AlAs (F-43m), in shear on (111) along [1-10], other stresses relaxed / RPBE (remark: not checked against measurements) / engineering shear strain γ at the ideal shear strength 31.5 %
monoclinic gallium sesquioxide (C2/m), β-Ga₂O₃ prototype, setting b < c < a, β = 104°, shear in the (100)[001̄] slip system, other σ_ij = 0 / RPBE (remark: not checked against measurements) / engineering shear strain γ at the ideal shear strength 17.5 %
tetragonal zirconium(IV) oxide (P4₂/nmc), tetragonal structure, in shear on (010) along [100], other stresses relaxed / RPBE (remark: not checked against measurements; in r2SCAN an instability sets in before the peak) / engineering shear strain γ at the ideal shear strength 13.1 %
cubic indium monophosphide (F4̄3m), under (001)[100] shear, all other stress components relaxed / RPBE (remark: not checked against measurements) / engineering shear strain γ at the ideal shear strength 28 %
cubic rhodium aluminide (Pm3̄m), under (112)[1̄1̄1] shear, all other stress components relaxed / r²SCAN (remark: not checked against measurements) / engineering shear strain γ at the ideal shear strength 31.5 %
cubic molybdenum (Im3̄m), under (110)[11̄0] shear, all other stress components relaxed / GGA-PBEsol (remark: not checked against measurements) / engineering shear strain γ at the ideal shear strength 16 %
LiTaO3 (R3c), LiNbO3-type structure, in shear on (01-12) along [01-1-1], other stresses relaxed / RPBE (remark: not checked against measurements; the crystal gives way abruptly) / engineering shear strain γ at the ideal shear strength 9.6 %
cubic iridium (Fm3̄m), under (001)[110] shear, all other stress components relaxed / r²SCAN (remark: not checked against measurements; in r2SCAN an instability sets in before the peak) / engineering shear strain γ at the ideal shear strength 17.5 %
GaAs (F-43m), in shear on (111) along [11-2], other stresses relaxed / r²SCAN (remark: not checked against measurements) / engineering shear strain γ at the ideal shear strength 35 %
cubic elemental tantalum (Im3̄m), under (110)[11̄1] shear, all other stress components relaxed / RPBE (remark: not checked against measurements) / engineering shear strain γ at the ideal shear strength 22 %
ZrB2 (P6/mmm), AlB2-type structure, in shear on (11-22) along [11-2-3], other stresses relaxed / GGA-PBEsol (remark: not checked against measurements; in r2SCAN an instability sets in before the peak) / engineering shear strain γ at the ideal shear strength 35 %